DFT results

| formula | symmetry | functional | result |
|---|---|---|---|
| In2Se3 | P-3m1 | r2SCAN+rVV10 | hole mass (in the ab plane) 1.3 m_e; hole mass (along c) 0.37 m_e |
| triclinic Tl2LaCu3F12 | P-1 | r2SCAN+U | electrons per atom (filled shells, Tl 6s) 1.8; band centre from the valence band top (filled shells, Tl 6s) -1.86 eV; electrons per atom (filled shells, Tl 6p) 0.4; band centre from the valence band top (filled shells, Tl 6p) -3.05 eV; electrons per atom (filled shells, La 5d) 0.9; band centre from the valence band top (filled shells, La 5d) -3.80 eV |